Computed values

| formula | system | theory | remark | stable charge q between the valence and conduction band edges of a-In₂O₃ [e] |
|---|---|---|---|---|
| N-on-O substitutional defect near the amorphous HfO₂/amorphous In₂O₃ heterointerface | in the amorphous In₂O₃, 0.6 Å away from interface 1 | HSE | one site in one model; shallow levels aren't counted; includes a wider rearrangement of the stack; a more oxidized form may be more stable | 5 |